| compound | symmetry | system | functional | remark | result |
|---|---|---|---|---|---|
| ordered CdS₀.₂₅Se₀.₂₅Te₀.₅ | R3m | - | HSE06 | - | energy of formation -0.65 eV/atom |
| MoRh2Zn | P4/mmm | - | PBEsol | - | lowest optical phonon at the zone centre (negative if imaginary) 140.0 cm⁻¹ |
| IrO2 | P42/mnm | +1.5% uniaxial strain along [001] | r2SCAN | - | density of states within about 0.2 eV of the Fermi level 0.474 states/eV per atom; Drude plasma energy (mean over directions) 3.886 eV; Drude plasma energy (in the basal plane) 4.183 eV; Drude plasma energy (along c) 3.211 eV; resistivity times mean free path, ρλ (mean over directions) 12.04 10⁻¹⁶ Ω m²; resistivity times mean free path, ρλ (in the basal plane) 10.82 10⁻¹⁶ Ω m² |
| PtAg₅ | Cmmm | - | r2SCAN | - | energy of formation -0.02 eV/atom |
| GaZn₂Nb | P4/mmm | -1.5% axial strain in the [100] direction | r2SCAN | without LO-TO splitting | top optical phonon 258 cm-1 |
| CsCl-type AlIr | - | -2.25% axial strain in the [001] direction | LDA | - | volume 13.0 Å³/atom |
| BaMgGa3 | I-4m2 | - | PBEsol | - | density of states within about 0.2 eV of the Fermi level 0.356 states/eV per atom; shear modulus (Hill average) 33.08 GPa; Young's modulus (Hill average) 80.59 GPa; elastic constant C11 77.39 GPa; elastic constant C12 33.85 GPa; elastic constant C13 32.12 GPa |
| Sc4Te5Se | C2 | - | r2SCAN | - | volume 29.4 Å³/atom |